Crystal  Space group  System  Theory  Result  experiment
Ag2HgSnTeSe3  P1  -  HSE06  calculated direct gap E<sub>g</sub>^dir 0.43 eV  -
Sr2SbCl  I41/amd  -  r2SCAN  formation energy per atom -1.85 eV/atom  -
AgZn<sub>2</sub>InS<sub>4</sub>  #121  -  HSE06  calculated energy band gap 2.18 eV  Ag0.5In0.5ZnS2 (alloy): optical gap 1.95 eV (solid solution of ZnS and AgInS2)
KMnCl<sub>3</sub>  #62  (111) facet  r2SCAN+rVV10  surface energy per unit area 0.36 J/m2  -
EuGd<sub>2</sub>Te<sub>4</sub>  #62  temperature: 300  r2SCAN  four-phonon (4ph) share of scattering among the phonons responsible for heat transport at 300 K from the Peierls–Boltzmann equation in r2SCAN 15.7 %; cutoff MFP giving half of the total lattice thermal conductivity at 300 K by the BTE with the r2SCAN meta-GGA 9.9 nm  -
orthorhombic MnNiGe  -  -  r2SCAN  incompressibility 119 GPa  -
β-B<sub>2</sub>O<sub>3</sub>  #36  -  r2SCAN  mass density 3.10 g/cm^3; energy relative to competing phases 11 meV per atom; cohesion energy 6.71 eV/atom  density 3.11 g/cm³ (B2O3-II); B2O3 (phase not stated): cohesive energy 6.467 eV per atom (heats of formation)
rutile SnO<sub>2</sub>  -  -  r2SCAN  calculated Kane energy E<sub>P</sub> of the lowest direct interband transition 0.00 eV  -
Si<sub>2</sub>Te  #63  -  HSE06  mean atomic volume 27.2 Å³/atom  -
Zr6AlC4  Cmcm  -  r2SCAN  mean atomic volume 15.4 Å³/atom  -
HgGeS  #59  -  r2SCAN+rVV10  spin polarization of the current (negative for minority spin) 0.00 %; √⟨v_F²⟩ 4.75 10⁵ m/s; minimum plasma frequency over all directions 0.98 eV; ρλ product 186.6 10⁻¹⁶ Ω m²; ρλ figure of merit along the optimum axis 146.0 10⁻¹⁶ Ω m²; ρ<sub>0λ</sub> along the worst transport axis 230.2 10⁻¹⁶ Ω m²  -
Hf<sub>3</sub>Al<sub>2</sub>  #136  -  r2SCAN  modulus of elasticity in shear 75 GPa; tensile modulus 187 GPa  -